formula & space group & case & theory & result & experiment \\
\hline
Ti3Pt2Zn & P-3m1 & (0001) surface & r2SCAN & surface formation energy 1.69 J m-2 & - \\
YZn11Al & C2/m & - & r2SCAN & volume per atom 15.3 Å3/atom & - \\
CuHg$_2$AlTe$_4$ & I$\bar{4}$, no. 82 & - & HSE06 & volume per atom 31.1 Å3/atom & - \\
Zr3N4 & Cmcm & - & r2SCAN & ρ$_{calc}$ 6.38 g/cm³; cohesion energy 6.95 eV per atom & Zr3N4 (phase not stated): density 5.9 g/cm³ \\